Computed values

[TASK] La2SnO5 (Pbam, No. 55), Bi substitutional on Sn, 1 out of 4: total spin magnetic moment of the cell = 1 μB, maximum site-projected spin moment = 0.158 μB
[r2SCAN meta-GGA] Heusler MnCo2Si (Fm-3m): electronic density of states near the Fermi level (within about 0.4 eV) = 0.290 states/eV per atom, degree of spin polarisation around E_F = 89.41 %, maximum site-projected spin moment = 3.155 μB; vs measured: ordered moment 3.6 μB (L21, for Mn)
[DFT (PBEsol)] NiAuSn4 (P4/mmm, No. 123): mean atomic volume = 22.3 Å3/atom
[DFT (PBEsol)] Zr4N3 (I4/mmm, No. 139): electronic density of states near the Fermi level (within about 0.2 eV) = 0.476 states/eV per atom, Hill shear modulus = 105.2 GPa, modulus of elasticity (Hill average) = 272.5 GPa, elastic stiffness constant C11 = 359.6 GPa, elastic stiffness constant C12 = 194.1 GPa, elastic stiffness constant C13 = 123.5 GPa
[DFT-LDA] MAX-phase Zr2InN, Pb substitutional on In, 1 out of 8: electronic density of states near the Fermi level (within about 0.4 eV) = 0.413 states/eV per atom
[HSE06 hybrid DFT] SrCuGe (P4/nmm), neutral Sr-on-Cu antisite, 24-atom cell, from the pure elements (remark: doubtful: it includes the strain energy of another functional's geometry): defect formation energy = 2.18 eV
[DFT-LDA] SbSeCl (P63mc), As substituting for Se, 1 in 18 (remark: doubtful: the moment doesn't fit the electron count, so bands are partly filled on this k-mesh): calculated largest E_g near the Fermi energy = 0.698 eV, calculated energy gap between occupied and unoccupied states = 0.000 eV
[PBEsol+DMFT] Sc3RhCo2 (P4/mmm, No. 123): maximum PM-phase persistent d-shell moment = 0.254 μB, largest unscreened (instantaneous) d-shell local moment = 1.432 μB, quasiparticle mass enhancement = 1.480
[rev-vdW-DF2] Mg4Pd5Cu (P4/mmm), Au substituting for Pd (next to 4 Cu, 4 Mg and 6 Pd), 1 in 20 (remark: doubtful: it includes the strain energy of another functional's geometry): ΔE_sub = 0.15 eV
[DFT-LDA] MnFe3Ni(11-20) (R3m, No. 160), 6.1 Å thick (remark: doubtful): net spin moment = 1.46 μB/atom
[PBEsol+DMFT] NbVP8 (C2, No. 5): maximum PM-phase persistent d-shell moment = 0.631 μB, largest unscreened (instantaneous) d-shell local moment = 1.965 μB, quasiparticle mass enhancement = 1.429
[optB86b-vdW] Ca2BiSbO6 (R3, No. 146): calculated largest E_g near the Fermi energy = 2.554 eV, calculated energy gap between occupied and unoccupied states = 2.554 eV
[HSE06 hybrid DFT] ordered Sc0.25In0.5Al0.25N (R-3m, No. 166), neutral O in an interstitial position, relative to the pure elements, supercell of 32 atoms (remark: doubtful: it includes the strain energy of another functional's geometry): defect formation energy = 0.40 eV
[r2SCAN meta-GGA] Hg3TeSe2 (Pm, No. 6): formation energy referenced to the R3m phases of HgSe and HgTe = 9.889 meV per atom
[HSE06+D3(BJ)] La2H2Cl3I (P3m1, No. 156): calculated largest E_g near the Fermi energy = 4.533 eV, calculated energy gap between occupied and unoccupied states = 4.533 eV
[PET-OMat-S (machine-learned potential)] CaPdF4 (I4/mcm, No. 140), Sr substitutional on Ca, 1 out of 4: ΔE_sub = -0.12 eV